Calculated properties

1. InCu₂ [Cmcm]: HSE06 mean density of states in a window of roughly ±0.4 eV centred on E_F 0.216 states/eV per atom